Computed values

| formula | symmetry | system | functional | remark | result |
|---|---|---|---|---|---|
| H-covered 4H-SiC(0001) with bilayer steps | - | reaction SiH2(g) + H* → SiH3* (insertion in a surface bond) at a surface C atom at a step's edge, 2.62 nm² cell | ωB97M-V//r2SCAN+rVV10 | not checked against measurements; a barrierless path may exist | activation energy with respect to the adsorbed reactant 0.97 eV; reverse reaction barrier 2.96 eV; energetic span δE, max(E_j − E_i) with state j after state i 0.97 eV |
| reaction Si(OH)2(NH2)(NHSiH3) + H2O → SiH3(NH2) + Si(OH)3(NH2) in aqueous solution | - | solutes in molecular (undissociated) form, 1 M in pure water, implicit solvation only | ωB97M-V/C-PCM//B3LYP-D4 | checked against only a few measurements | Gibbs free energy of reaction at 25 °C -43.2 kJ mol⁻¹ |
| amorphous InGaZnO4 cooled from the melt at 270 K/ps | - | 96 O atoms, defect-free, melt-quenched sample 8 | r²SCAN | not checked against measurements; a learned potential made the glass | rms deviation of per-atom initial-state O 1s shifts from their mean 0.38 eV; lowest initial-state O 1s BE shift relative to the site average -0.75 eV; largest upward shift of the O 1s core-level binding energy from its site-averaged value (initial-state model) 0.92 eV |
| TiN(001)/a-HfO2/TiN(001) (+5.2 O/nm²) | - | Ti atom (bonded to 2 O at 1.74 to 1.86 Å and 2 N at 1.96 to 2.00 Å; 1.6 Å from the defect's centre; 1.0 Å outside the electrode's outer plane) at a Ti vacancy (in the electrode's outer plane) in a stack | PBEsol ΔSCF on r2SCAN geometries | atoms' shifts narrowly missed their lab check; one small model of the interface; the stack has a lower, rebuilt form; atoms move off their sites | binding energy of the titanium 2p3/2 core level from the Fermi energy, calibrated using one experimental line 456.49 eV; shift in the titanium 2p binding energy from its average in the interior of the electrode in the structure without the defect 0.99 eV; Ti 2p initial-state shift with respect to the average binding energy in the electrode interior of the defect-free stack 0.15 eV; screening contribution to the Ti 2p binding-energy shift, referenced to the average inside the electrode of the defect-free stack 0.84 eV |
| substitutional Ti on the N site (Ti_N) in freestanding monolayer h-BN | - | - | rev-vdW-DF2 | the same atoms are lower as another defect; such values missed their lab check | (+2/+1) CTL above the VBM -1.52 eV; ε(+2/+1) vs. vacuum -7.50 eV; (+1/0) CTL above the VBM 0.85 eV; ε(+1/0) vs. vacuum -5.12 eV; (0/-1) CTL above the VBM 3.39 eV; ε(0/-1) vs. vacuum -2.59 eV |
| amorphous SiO2 bearing 4.1 OH groups per square nanometer | - | C atom (in a molecule with no bond to the surface; bonded to 2 H, C and S) of intact adsorbed BuSH, adsorption density 0.69 nm⁻² | HSE06 ΔSCF on r2SCAN+rVV10 geometries | its lab check passed, but had no case like this; one small patch, and a learned potential made the glass; the surface is metastable, as it has a lower form | E_B(C 1s) (adsorbate-free surface E_vac = 0, calibrated to one experimental line) 291.33 eV |
| gas-phase reaction Ta(O)Me3 → Ta(O)Me2 + Me | - | - | a collision-limit estimate on ωB97M-V//PBE0-D3(BJ) | not checked against measurements | log10 of the upper limit to the high-pressure-limit rate constant (s⁻¹) at 200 °C -19.4; log10 of the upper limit to the high-pressure-limit rate constant (s⁻¹) at 300 °C -12.8; log10 of the upper limit to the high-pressure-limit rate constant (s⁻¹) at 400 °C -8.1 |
| amorphous InGaZnO_x (In/Ga/Zn molar ratio 3/1/2) | - | In atom (bonded to 5 O; to 6 O without the defect; 2.60 Å from the defect) at an O vacancy (charge 0; the missing O was bonded to 2 In, 1 Ga and 1 Zn; nearest metals Ga at 1.5 Å, In at 1.9 Å, Zn at 2.0 Å, In at 2.6 Å and Ga at 3.0 Å) | HSE06 on r2SCAN geometries | such values missed their lab check, which had only other elements; a learned potential made the glass | C_Q(¹¹⁵In) -220 MHz |
| gaseous TiCl4(OMe2) | - | - | PBE0-D3(BJ) | - | shortest Ti–Cl bond distance between the central atom and a ligand 2.187 Å; maximum Ti-Cl distance between the central atom and its ligands 2.212 Å; central-atom-to-ligand Ti-O distance 2.309 Å; central Ti atomic charge from intrinsic atomic orbitals 1.21 e; QTAIM atomic charge q(Ti) at the central atom 2.12 e |
| tetragonal Zr5Ni4Al | P4/m | structure optimized with r2SCAN | r2SCAN + Boltzmann transport with a constant mean free path | this method missed its lab check | ordinary R_H (B ∥ a, B → 0, 295 K) 5.52 ×10⁻¹⁰ m³/C; low-field ordinary Hall coefficient R_H at 295 K for B ∥ c 1.38 ×10⁻¹⁰ m³/C; 295 K ordinary Hall coeff. (low field, avg. over directions, − for electrons, + for holes) 4.14 ×10⁻¹⁰ m³/C |
| strontium–niobium neutral-atom pair in isolation | - | lowest electronic state found, relative to the separated-atom limit | scalar-relativistic r2SCAN | not checked against measurements | V(r = 2.2 Å) 0.460 eV; V(r = 2.4 Å) -0.520 eV; V(r = 2.6 Å) -1.004 eV |
| the aqueous cleavage of the Ga-P bond of GaCl2(H2O)-PH2 (a cluster model of GaP) by HBr | - | 3 further explicit waters, etchant at 1 mol/L, its parts already together, a path on which the metal first binds the new group | r2SCAN-D4/SMD//B3LYP-D4 | this method missed its lab check; the metal has fewer neighbors than in many solids, so may react far more easily than its film; the metal may hold too few waters; ωB97M-V's barriers on metals are below measured ones | largest free energy barrier at 25 °C measured from the reactants or any preceding minimum 26.2 kJ mol⁻¹; log10 of the Eyring rate constant per bond (s⁻¹) at 25 °C and 1 M preassociated etchant 8.2 |